Simulation summary

compound	space group	system	theory	remark	result
BiInSe3	R3m	sheet, 1 layer	PBE+D3(BJ)	-	average nearest-neighbor distance ⟨d$_{NN}$⟩ 2.798 Å; thickness d from the bottommost to the topmost atom 6.712 Å; lattice parameter along the a axis 4.045 Å
CuBiOTe	P4/nmm	(100) surface, 6.1 Å film	DFT (PBE)	-	average nearest-neighbor distance ⟨d$_{NN}$⟩ 2.389 Å; z$_{max}$ − z$_{min}$ of the slab's atomic positions 4.536 Å; separation of the closest pair of atoms 2.177 Å
monoclinic Al$_2$GeSiO$_7$	Cm, #8	(010) face, 11.8 Å slab	DFT (PBEsol)	-	average nearest-neighbor distance ⟨d$_{NN}$⟩ 1.716 Å; z$_{max}$ − z$_{min}$ of the slab's atomic positions 10.89 Å; separation of the closest pair of atoms 1.598 Å
rhombohedral scandium aluminate	R3c, #161	(11$\bar{2}$0) face, 5.1 Å slab	DFT (PBE)	-	average nearest-neighbor distance ⟨d$_{NN}$⟩ 1.880 Å; z$_{max}$ − z$_{min}$ of the slab's atomic positions 4.157 Å; separation of the closest pair of atoms 1.784 Å
α-GeSe	Pnma	sheet, 3 layers	rev-vdW-DF2	-	average nearest-neighbor distance ⟨d$_{NN}$⟩ 2.564 Å; thickness d from the bottommost to the topmost atom 13.68 Å; average layer-to-layer distance 5.547 Å
beta-FeP4	C2/c	(001) surface, 8.2 Å film	DFT (PBEsol)	doubtful	average nearest-neighbor distance ⟨d$_{NN}$⟩ 2.168 Å; z$_{max}$ − z$_{min}$ of the slab's atomic positions 6.386 Å; separation of the closest pair of atoms 2.089 Å
alpha-zirconium monosilicide	-	(001) face, 10.6 Å slab	DFT (PBEsol)	-	average nearest-neighbor distance ⟨d$_{NN}$⟩ 2.562 Å; z$_{max}$ − z$_{min}$ of the slab's atomic positions 9.463 Å; separation of the closest pair of atoms 2.412 Å
monoclinic In$_3$Se$_2$S	Cm, #8	two-dimensional crystal, 2 layers thick	PBE+D3(BJ)	-	average nearest-neighbor distance ⟨d$_{NN}$⟩ 2.594 Å; thickness d from the bottommost to the topmost atom 13.69 Å; average layer-to-layer distance 8.255 Å